Formula; Theory; Remark; Formation energy (reference phases: Mo(s), CH₄(g), H₂O(g), H₂(g)) [eV]
Mo(CO)3 adsorbed on Mo(321); optB88-vdW//rev-vdW-DF2; the same calculation in rev-vdW-DF2 missed its lab check; 1.78